Simulation summary

CuBa2S2Br2 (001) (I4/mmm) by r²SCAN+rVV10 -> surface energy γ 0.3 J/m²
Fe3GaGe2 (P6/mmm) by Meep, on r²SCAN -> wire-grid polarisation extinction ratio for 365 nm light 30.3 dB, transmittance of the wire-grid polariser at a wavelength of 365 nm 65 %
Zn2CuMo (P4/mmm) by r2SCAN meta-GGA -> ρ 8.88 g cm⁻³, ΔE vs. competing phases 151 meV/atom, E_coh 3.06 eV/atom, DOS at EF 0.38 per eV per atom
Ag3PTe2S2 (Pmn2_1) by r2SCAN meta-GGA -> net spin moment 0.0 μB per atom
1T-RhTe2 (P-3m1) by Eliashberg theory (on r²SCAN's linear response, with PBEsol's spin-orbit correction) -> r2SCAN superconducting coherence length in the clean limit, including any spin-orbit correction 160 nm, product λ⟨ω²⟩ of EPC constant and mean square phonon frequency in r2SCAN, with any SOC correction 123 meV², r2SCAN logarithmically averaged phonon energy ħω_log, with the spin-orbit coupling correction if any 9.0 meV
CdCu2GeTe4 (I-42m) by HSE06 hybrid DFT -> computed Eg (direct) 0.74 eV
ordered In0.75Ga0.25Bi (211) (P-43m) by r²SCAN+rVV10 -> surface energy γ 0.5 J/m²
BeCaSe2 (211) (I-42d) by r2SCAN meta-GGA (remark: perhaps lowered by a distortion) -> surface energy γ 0.5 J/m²
Zr2Nb2C3 (R-3m), spin-orbit: if heavy by linear response in r²SCAN -> electron-phonon coupling constant λ 0.32
UK2O4 (I4/mmm) by strained cells' levels (r²SCAN, without spin-orbit coupling) -> deformation potential constant E1 for electrons 1.0 eV
TiPr2O5 (Pnma) by HSE06 hybrid DFT (remark: 4f levels left out) -> computed Eg (direct) 5.26 eV
SiTe (Cmc2_1) by TASK -> computed TASK lowest direct band gap minus fundamental band gap 0.14 eV
Mo4Sc3 (01-15) (R-3m) by r2SCAN meta-GGA -> work function 3.7 eV
PdK2As2 (Cmcm) by HSE06 hybrid DFT -> computed electronic band gap 1.5 eV
PdLi2H2 (I4/mmm) by r2SCAN meta-GGA -> modulus of rigidity 33 GPa, elastic modulus (E) 80 GPa
AgCd2InS4 (Cm) by r2SCAN meta-GGA -> modulus of rigidity 16 GPa, elastic modulus (E) 43 GPa
scheelite-type CrYO4 by r²SCAN+U -> ρ 4.83 g cm⁻³, ΔE vs. competing phases 10 meV/atom
GaSrH5 (Pnma), temperature: 300 by Boltzmann equation in the hybrid HSE06 -> average lattice thermal conductivity at 300 K from the Boltzmann transport equation (HSE06) 1.46 W/m·K, lowest principal lattice thermal conductivity (LTC) at 300 K from an HSE06 phonon BTE calculation 1.11 W/m·K, ratio of κL along the most conductive direction to that along the least conductive at 300 K (Boltzmann transport, HSE06) 1.84, average phonon linewidth as a percentage of frequency at 300 K from a BTE calculation at the HSE06 level 7.30 %, relative coherence contribution to the lattice thermal conductivity at 300 K (BTE, HSE06) 23.00 %
CoLaSb2 (101) (P4/nmm) by r2SCAN meta-GGA -> surface energy γ 0.8 J/m²
Ca2NiTeO6 (P21/c), temperature: 300 by DFT (PBEsol) -> four-phonon scattering fraction for heat-carrying phonons at 300 K (BTE, PBEsol) 10.1 %, phonon mean free path at 50% cumulative lattice thermal conductivity at 300 K (BTE, PBEsol) 28.7 nm
SnRa2 (Pnma) by HSE06 hybrid DFT -> volume per atom 49 A^3/atom
InRb2Ge4As7 (Cm) by r2SCAN meta-GGA -> mean free path above which phonons carry half of the heat at 300 K (Boltzmann transport, r²SCAN) 12.4 nm, four-phonon scattering rate of heat-carrying phonons normalized to their total rate at 300 K (Boltzmann equation, r2SCAN functional) 14.9 %
InRhCa (100) (Pnma) by r2SCAN meta-GGA -> work function 2.8 eV
Sc3ReB7 (Cmcm) by r2SCAN meta-GGA -> modulus of rigidity 188 GPa, elastic modulus (E) 432 GPa
HgCu2SiTe4 (I-42m) by r²SCAN+rVV10 -> largest principal value of the r2SCAN BTE lattice thermal conductivity tensor at 300 K 2.80 W/m·K
In2IrLa (010) (Pbcm) by r2SCAN meta-GGA -> work function 3.1 eV
Sr5Sb2O2 (Ima2) by HSE06 hybrid DFT -> computed electronic band gap 2.0 eV
Bi4Te2Se (R-3m) by r²SCAN+D4 -> ρ 8.20 g cm⁻³, ΔE vs. competing phases 2 meV/atom, DOS at EF 0.02 per eV per atom
TcMg3N4 (120) (Pmn2_1) by r2SCAN meta-GGA -> work function 2.4 eV
Sn2Ba3 (P4_32_12) by r²SCAN+rVV10 -> net spin moment 0.0 μB per atom
Cu2Sr4O7 (10-4) (P2_1/c) by r²SCAN+rVV10 -> surface energy γ 1.1 J/m²
Pt4Y (Imma) by DFT (PBEsol) -> volume per atom 17 A^3/atom